According to r2SCAN with semicore states, a Zn atom (bonded to 4 O at 1.94 to 1.98 Å) in low-density a-InGaZnO4 (ρ = 5.53 g/cm³) (sample 6, generated by quenching, no defect introduced) (remark: such values missed their lab check; a learned potential made the glass) has a ⁶⁷Zn quadrupole coupling constant (C_Q) of -8.3 MHz.